Crystal; Symmetry; Case; Theory; Remark; Result
GaAlS₃ (gallium aluminum sulfide); Cmc2₁; -; TASK; -; hole mass (harmonic mean over directions) 1.378 m_e
Mo3 S4 Te4 V1; Imm2; -; r2SCAN+rVV10; -; density of states within about 0.4 eV of the Fermi level 0.384 states/eV per atom
Ta-Ru-Co-Al compound TaRuCoAl; F4̄3m; Fe_Co center, 1 in 8; PBEsol; -; "density of states within about 0.4 eV of the Fermi level 0.552 states/eV per atom; spin polarisation near the Fermi level 40.45 %; net spin moment of the cell 6.548 μB; largest spin moment on one atom 0.964 μB"
Ga1 H1 Rb1 Sb1; P3m1; (112̄0)-oriented surface, 8.7 Å film; HISS; -; computed band gap 2.16 eV
Ba2ScZrO6; Fm-3m; Ti substituting for Zr, 1 in 4; HSE06; doubtful; density of states within about 0.4 eV of the Fermi level 0.253 states/eV per atom
Cd5 Se3 Te3 Zn1; P3m1; Bi_Te center (site 2 of 3), 1 in 9; LDA; -; computed gap between filled and empty levels 0.000 eV
La-Rh-Pd-Ga compound LaRhPdGa₂; P4/nmm; -; HSE06; -; density of states within about 0.4 eV of the Fermi level 0.416 states/eV per atom
As3 In5 N1 Sb1; R3m; Se_Sb center, 1 in 4; r2SCAN; -; density of states within about 0.4 eV of the Fermi level 0.072 states/eV per atom
Zr₃AlO (zirconium aluminum oxide); Cmcm; -; r2SCAN; -; "density of states within about 0.4 eV of the Fermi level 0.547 states/eV per atom; shear modulus (Hill average) 79.75 GPa; Young's modulus (Hill average) 202.4 GPa; Poisson's ratio (Hill average) 0.269; longitudinal speed of sound in a polycrystal 6.436 km/s; transverse speed of sound in a polycrystal 3.617 km/s"
Cr₂As (chromium arsenide); P4/nmm; (001)-oriented surface, 6.2 Å film; PBEsol; doubtful; net moment 0.33 μB per atom
Ni3Cu; R-3m; (11-20) surface, 6.2 Å film; HSE06; -; "density of states within about 0.2 eV of the Fermi level 0.246 states/eV per atom; spin polarisation near the Fermi level -0.32 %; largest spin moment on one atom 1.174 μB"
ScGe2; C2/c; Si substituting for Ge (site 2 of 3), 1 in 32; PET-MAD-S 1.6 (machine-learned potential); -; substitution energy 0.08 eV